Computed values

Formula; Symmetry; Theory; Electron effective mass [mₑ]
CaTaNO₂; P4mm; SCAN; 0.61
Rb₄BeAs₂; R3̄m; DFT-PBEsol; 0.25